First-principles data

[HISS+SOC] orthorhombic Lu2Te3 (001) surface (space group Fddd), 6.3 Å film: electron affinity = 3.3 eV
[DFT-LDA] wolframite-type NbScO4 (010) surface (space group P2/c), 17.0 Å film: electron affinity = 3.6 eV